Simulation summary

DFT (PBEsol) gives Fe at the Ru position (Fe_Ru) in cubic CaMgRuH6 (F-43m) (1 in 4) a substitution energy E_sub of 0.42 eV.
HSE06 hybrid DFT gives In at the Ga position (In_Ga) (12-fold site) in monoclinic Ca3Zn2Ga9 (C2/m) (1 in 18) (remark: doubtful: it includes the strain energy of another functional's geometry) a substitution energy E_sub of -0.03 eV.
r2SCAN meta-GGA gives P substituting for O (site 2 of 3) in BaSn2O3 (Pca21) (1 in 12) a substitution energy E_sub of 4.22 eV.
SevenNet-0 (machine-learned potential) predicts that Ga at the Ge position (Ga_Ge) (site 1 of 3) in orthorhombic MgLa2Ir3Ge4 (C222) (1 in 12) has a substitution energy E_sub of 0.13 eV.
HSE06 hybrid DFT predicts that Pt at the Cu position (Pt_Cu) in orthorhombic Nb4Cu3 (Cmmm) (1 in 12) has a substitution energy E_sub of -1.79 eV.
r2SCAN meta-GGA predicts that La at the Ta position (La_Ta) in baddeleyite-type TaNO (1 in 8) has a substitution energy E_sub of 2.63 eV.
r2SCAN+rVV10 predicts that Br at the O position (Br_O) (site 3 of 4) in monoclinic CaAl2O4 (P2_1/m) (1 in 16) (remark: doubtful: it includes the strain energy of another functional's geometry) has a substitution energy E_sub of 7.67 eV.
r2SCAN meta-GGA gives a rhenium substitutional in α-Sn (substituted fraction x = 1/32) a substitution energy E_sub of 3.80 eV.
r2SCAN meta-GGA gives Ag at the Cu position (Ag_Cu) (site 2 of 2) in monoclinic Cu2I3 (Cc) (1 in 12) a substitution energy E_sub of 0.07 eV.
DFT (PBEsol) predicts that Co at the Pt position (Co_Pt) (next to 8 Al, 1 Cu, 4 Ni and 1 Pt) in monoclinic Pt2Ni3CuAl6 (Cm) (1 in 6) has a substitution energy E_sub of 0.79 eV.
DFT (PBEsol) gives Gd at the Y position (Gd_Y) (15-fold site) in hexagonal Y5Si3 (P6_3/mcm) (1 in 20) a substitution energy E_sub of 0.13 eV.
HSE06 hybrid DFT predicts that Fe at the Mn position (Fe_Mn) in monoclinic MnIn2S2Se2 (Cm) (1 in 4) (remark: doubtful) has a substitution energy E_sub of 0.78 eV.
AM05 gives Al at the In position (Al_In) (4-fold site) in orthorhombic ScIn2S4 (Imma) (1 in 8) a substitution energy E_sub of -0.91 eV.
r2SCAN meta-GGA gives Ag at the Mg position (Ag_Mg) in trigonal MgHgTe2 (P3m1) (1 in 9) a substitution energy E_sub of 2.46 eV.
r2SCAN meta-GGA gives Cd at the Pd position (Cd_Pd) (next to 6 Au and 6 Pd) in monoclinic Pd5Au6 (C2/m) (1 in 15) a substitution energy E_sub of -1.02 eV.
DFT-LDA gives In at the Cd position (In_Cd) (site 2 of 2) in monoclinic Cd3Hg2Se5 (Cm) (1 in 9) (remark: doubtful: it includes the strain energy of another functional's geometry) a substitution energy E_sub of 0.36 eV.